Relaxed structures from a DFT study of the reaction H2O(g) + Cl* → OH* + HCl(g) (exchange with a surface group; the molecule's H atom bonds to the surface group's Cl atom, and the rest of the molecule stays on the surface) at a surface Ga atom on otherwise clean GaN(10-10)

They can include metastable forms and reference structures, such as a clean host or a free molecule. Learned potentials proposed many of the starting structures, and made any amorphous part.

A slab (ClGa48H19N48O), relaxed in r2SCAN+rVV10 with the first 48 atoms held:
117
Lattice="12.7076 0 0 0 10.3482 0 0 0 22.5" pbc="T T F"
H 0 4.658 6
H 3.177 4.658 6
H 6.354 4.658 6
H 9.531 4.658 6
H 0 9.832 6
H 3.177 9.832 6
H 6.354 9.832 6
H 9.531 9.832 6
H 0 2.281 6.529
H 3.177 2.281 6.529
H 6.354 2.281 6.529
H 9.531 2.281 6.529
H 0 7.455 6.529
H 3.177 7.455 6.529
H 6.354 7.455 6.529
H 9.531 7.455 6.529
Ga 0 0 7.483
Ga 3.177 0 7.483
Ga 6.354 0 7.483
Ga 9.531 0 7.483
N 0 1.949 7.483
N 3.177 1.949 7.483
N 6.354 1.949 7.483
N 9.531 1.949 7.483
Ga 0 5.174 7.483
Ga 3.177 5.174 7.483
Ga 6.354 5.174 7.483
Ga 9.531 5.174 7.483
N 0 7.123 7.483
N 3.177 7.123 7.483
N 6.354 7.123 7.483
N 9.531 7.123 7.483
Ga 1.589 2.587 8.4
Ga 4.765 2.587 8.4
Ga 7.942 2.587 8.4
Ga 11.119 2.587 8.4
N 1.589 4.536 8.4
N 4.765 4.536 8.4
N 7.942 4.536 8.4
N 11.119 4.536 8.4
Ga 1.589 7.761 8.4
Ga 4.765 7.761 8.4
Ga 7.942 7.761 8.4
Ga 11.119 7.761 8.4
N 1.589 9.71 8.4
N 4.765 9.71 8.4
N 7.942 9.71 8.4
N 11.119 9.71 8.4
N 1.594 1.931 10.219
N 4.76 1.926 10.214
N 7.936 1.93 10.225
N 11.126 1.928 10.224
Ga 1.585 5.126 10.243
Ga 4.763 5.137 10.234
Ga 7.945 5.127 10.243
N 1.588 7.092 10.218
N 4.766 7.1 10.222
N 7.942 7.094 10.221
N 11.12 7.095 10.222
Ga 1.585 10.322 10.235
Ga 4.765 10.316 10.241
Ga 7.945 10.315 10.244
Ga 11.12 10.314 10.244
Ga 11.123 5.127 10.252
Ga 0.017 2.588 11.134
Ga 3.181 2.577 11.146
Ga 6.334 2.568 11.131
Ga 9.532 2.582 11.111
Ga 0.001 7.751 11.108
Ga 3.171 7.761 11.098
Ga 6.357 7.773 11.098
Ga 9.532 7.762 11.107
N 3.167 9.692 11.15
N 0.006 4.527 11.172
N 3.188 4.524 11.16
N 6.341 4.515 11.159
N 9.528 4.52 11.167
N 0.006 9.689 11.159
N 6.355 9.703 11.159
N 9.532 9.697 11.163
N 0.006 1.911 12.99
N 3.187 1.932 12.975
N 6.34 1.923 13.001
N 9.528 1.906 13.005
Ga 3.104 5.114 13.03
Ga 6.396 5.131 13.018
N 0.014 7.079 13.007
N 3.162 7.075 12.999
N 6.354 7.072 12.991
N 9.53 7.074 12.998
Ga 3.187 10.34 13.033
Ga 0.026 5.11 13.109
Ga 9.537 5.125 13.094
Ga 6.359 10.323 13.086
Ga 9.532 10.309 13.091
Ga 12.687 10.322 13.051
Ga 7.934 2.715 13.645
Ga 11.13 2.717 13.637
Ga 1.587 7.913 13.65
Ga 4.761 7.908 13.595
Ga 7.944 7.899 13.633
Ga 11.121 7.891 13.634
Ga 1.595 2.641 13.848
N 4.763 4.505 13.848
N 4.756 9.687 13.846
Ga 4.752 2.557 13.897
N 1.599 4.49 13.929
N 7.935 4.515 13.894
N 11.124 4.512 13.892
N 1.591 9.724 13.916
N 7.941 9.687 13.886
N 11.124 9.683 13.885
H 4.762 4.775 14.832
H 1.6 0.522 15.046
O 1.595 1.487 15.462
H 2.438 1.591 15.944
Cl 4.685 2.107 16.058

A slab (Ga48H18N48O), relaxed in r2SCAN+rVV10 with the first 48 atoms held:
115
Lattice="12.7076 0 0 0 10.3482 0 0 0 22.5" pbc="T T F"
H 0 4.658 6
H 3.177 4.658 6
H 6.354 4.658 6
H 9.531 4.658 6
H 0 9.832 6
H 3.177 9.832 6
H 6.354 9.832 6
H 9.531 9.832 6
H 0 2.281 6.529
H 3.177 2.281 6.529
H 6.354 2.281 6.529
H 9.531 2.281 6.529
H 0 7.455 6.529
H 3.177 7.455 6.529
H 6.354 7.455 6.529
H 9.531 7.455 6.529
Ga 0 0 7.483
Ga 3.177 0 7.483
Ga 6.354 0 7.483
Ga 9.531 0 7.483
N 0 1.949 7.483
N 3.177 1.949 7.483
N 6.354 1.949 7.483
N 9.531 1.949 7.483
Ga 0 5.174 7.483
Ga 3.177 5.174 7.483
Ga 6.354 5.174 7.483
Ga 9.531 5.174 7.483
N 0 7.123 7.483
N 3.177 7.123 7.483
N 6.354 7.123 7.483
N 9.531 7.123 7.483
Ga 1.589 2.587 8.4
Ga 4.765 2.587 8.4
Ga 7.942 2.587 8.4
Ga 11.119 2.587 8.4
N 1.589 4.536 8.4
N 4.765 4.536 8.4
N 7.942 4.536 8.4
N 11.119 4.536 8.4
Ga 1.589 7.761 8.4
Ga 4.765 7.761 8.4
Ga 7.942 7.761 8.4
Ga 11.119 7.761 8.4
N 1.589 9.71 8.4
N 4.765 9.71 8.4
N 7.942 9.71 8.4
N 11.119 9.71 8.4
N 1.574 1.922 10.198
N 4.777 1.922 10.199
N 7.93 1.935 10.243
N 11.132 1.932 10.242
Ga 1.578 5.13 10.24
Ga 4.768 5.141 10.23
Ga 7.946 5.126 10.246
N 1.583 7.093 10.218
N 4.774 7.099 10.219
N 7.941 7.094 10.223
N 11.12 7.094 10.222
Ga 1.583 10.311 10.241
Ga 4.764 10.312 10.24
Ga 7.945 10.316 10.247
Ga 11.123 10.314 10.25
Ga 11.125 5.124 10.254
Ga 3.172 2.577 11.064
Ga 9.534 2.585 11.122
N 3.189 4.524 11.142
Ga 3.174 7.759 11.087
Ga 6.358 7.776 11.101
Ga 9.534 7.76 11.108
Ga 12.706 7.763 11.113
N 3.175 9.679 11.136
Ga 0.032 2.577 11.165
Ga 6.321 2.568 11.155
N 0.006 4.515 11.175
N 6.34 4.513 11.17
N 9.528 4.523 11.174
N 0 9.701 11.172
N 6.355 9.709 11.167
N 9.531 9.698 11.166
N 3.168 1.892 12.82
N 9.532 1.912 13.019
Ga 3.115 5.13 13.003
Ga 6.397 5.134 13.027
N 0.003 7.064 12.998
N 3.183 7.07 12.981
N 6.352 7.076 13
N 9.531 7.076 13.001
Ga 3.163 10.321 13.039
N 0.066 1.921 13.08
N 6.292 1.932 13.081
Ga 0.022 5.105 13.104
Ga 9.541 5.126 13.1
Ga 0.011 10.323 13.108
Ga 6.352 10.326 13.094
Ga 9.536 10.31 13.091
Ga 1.589 7.892 13.627
Ga 4.759 7.925 13.599
Ga 7.946 7.906 13.631
Ga 11.128 7.896 13.633
Ga 7.927 2.716 13.655
Ga 11.15 2.713 13.661
Ga 1.738 2.671 13.839
Ga 4.612 2.554 13.867
N 1.61 4.514 13.913
N 4.764 4.495 13.857
N 7.936 4.517 13.907
N 11.124 4.509 13.903
N 1.601 9.678 13.88
N 4.753 9.705 13.867
N 7.94 9.695 13.892
N 11.123 9.686 13.893
H 4.731 4.806 14.828
O 3.319 2.306 15.295
H 3.36 2.788 16.128
